According to PBEsol on HSE06 geometries, Al substituting for Hf paired with Cu at an interstitial site (Al_Hf–Cu_i) in monoclinic hafnium(IV) oxide (charge +3, spin 1/2, about C1 symmetry, nucleus: Cu with 5 O at 1.80 to 2.36 Å, 1 Al at 2.53 Å and 1 Hf at 2.68 Å, part of the defect, 3.24 Å from the atom with the most spin) (remark: transition-metal guests' couplings missed their lab check) has a ⁶³Cu isotropic hyperfine constant of -3.09 MHz and a dipolar ⁶³Cu hyperfine coupling A_dip (A∥ = A_iso + 2A_dip) of -3.13 MHz.
According to HSE06, Cu on Zn's site next to Mg on Zn's site in wurtzite ZnO in P63mc (charge +1, spin 1, about C1 symmetry, nucleus: Cu with 4 O at 1.89 to 1.90 Å, part of the defect and with the most spin) (remark: transition-metal guests' couplings missed their lab check; much of the isotropic part may be the PAW potential's error; the orbital term is left out, and may be large) has a ⁶³Cu isotropic hyperfine constant of -283 MHz.
According to r2SCAN on HSE06 geometries, Zn substituting for Al paired with Cu at an interstitial site (Zn_Al–Cu_i) in alpha-aluminum(III) oxide (charge +1, spin 1/2, about C1 symmetry, nucleus: Cu with 6 O at 1.95 to 2.09 Å, 1 Zn at 2.18 Å and 1 Al at 2.28 Å, part of the defect and with the most spin) (remark: transition-metal guests' couplings missed their lab check; much of the isotropic part may be the PAW potential's error; the orbital term is left out, and may be large) has a ⁶³Cu isotropic hyperfine constant of -253 MHz.